DFT results

r²SCAN run on Hg2O (space group Pn-3m), at 1 GPa finished: lattice parameter a = 5.160 Å, mass density = 10.09 g cm⁻³, average nearest-neighbor distance = 2.234 Å, smallest first-neighbour distance of mercury = 2.234 Å, first-shell Hg bond distance (max.) = 2.234 Å, volume change = -1.851 %
PBE run on Hf2SiN4 (space group I-42d), +1.2% biaxial strain in the (001) plane finished: lattice parameter a = 7.346 Å, unit cell dimension c = 6.554 Å, mass density = 8.283 g cm⁻³, average nearest-neighbor distance = 1.850 Å, smallest first-neighbour distance of silicon = 1.759 Å, first-shell Si bond distance (max.) = 1.759 Å
r²SCAN run on monoclinic Mg4ZnCdO6 (space group No. 6), +1% biaxial strain in the (001) plane finished: lattice parameter a = 5.341 Å, lattice constant b = 3.072 Å, unit cell dimension c = 7.446 Å, mass density = 5.042 g cm⁻³, average nearest-neighbor distance = 2.123 Å, smallest first-neighbour distance of magnesium = 2.079 Å
PBE run on Al2SeS, 2D sheet finished: lattice parameter a = 3.677 Å, average nearest-neighbor distance = 2.399 Å, thickness d from the bottommost to the topmost atom = 4.823 Å, smallest first-neighbour distance of aluminum = 2.355 Å, first-shell Al bond distance (max.) = 2.592 Å
PBEsol run on tetragonal Mg6AuAg (space group No. 123), P4/mmm order with 67% unlike pairs finished: lattice parameter a = 4.276 Å, unit cell dimension c = 8.371 Å, mass density = 4.890 g cm⁻³, average nearest-neighbor distance = 2.984 Å
PBE+U run on rhombohedral Rb2Co3MnF12 (space group No. 166) finished: lattice parameter a = 7.319 Å, unit cell dimension c = 18.48 Å
PBE run on rhombohedral PdAg4Cd2In (space group No. 166), at 6 GPa finished: lattice parameter a = 4.633 Å, unit cell dimension c = 22.95 Å, mass density = 10.24 g cm⁻³, average nearest-neighbor distance = 2.803 Å, smallest first-neighbour distance of silver = 2.764 Å, first-shell Ag bond distance (max.) = 3.321 Å
PBEsol run on HfCrNO (space group R3m) finished: lattice parameter a = 3.108 Å, unit cell dimension c = 14.63 Å, mass density = 10.60 g cm⁻³, average nearest-neighbor distance = 2.077 Å